1. Sr3Ag4Ge4 (Immm): r2SCAN magnetic moment 0.00 μB per atom
2. monoclinic LaHf₄N₆ (C2/m): r2SCAN magnetic moment 0.00 μB per atom